First-principles data

When Zr5Ni2Sb [I4/mcm] is calculated with DFT (r2SCAN), the mean atomic volume is 20 Å^3/atom. When LaPtTe [C2/m] is calculated with r2SCAN+rVV10, the mean atomic volume is 28 Å^3/atom. When MgSnMoO6 [P42nm] is calculated with DFT (r2SCAN), the mean atomic volume is 11 Å^3/atom. We ran DFT (r2SCAN) on Mg2AsPO7 [Cm] and found that its mean atomic volume is 11 Å^3/atom.